Computed values

Crystal & Space group & Case & Method & Remark & γ_surf [J m-2] \\
\hline
rhombohedral Sr3CaGe8 & R32, #155 & (01-12) slab & r2SCAN meta-GGA & perhaps lowered by a distortion & 0.64 \\
Sc4ZnAl3 & R-3m & (10-17) surface & r2SCAN meta-GGA & - & 1.65 \\
monoclinic InNbO4 & P2/c, #13 & (11-1) slab & r2SCAN meta-GGA & - & 0.99 \\
Ca5Al2Sb6 & Pbam & (110) surface & r2SCAN+rVV10 & - & 0.75 \\